{"compound": "Ta5NbV2C8", "space_group": "P2/m", "system": "+1% uniaxial strain along [100]", "method": "r²SCAN", "density of states within about 0.4 eV of the Fermi energy [states/eV per atom]": 0.375, "E_strained − E_unstrained [meV atom⁻¹]": 1.747, "uniaxial stress (+ tensile, − compressive) [GPa]": 5.324}
{"compound": "cubic SrCo₃Rh₄O₁₂", "space_group": "Im3̄, cubic", "method": "PBE+U", "maximum local spin moment [Bohr magnetons]": 1.920}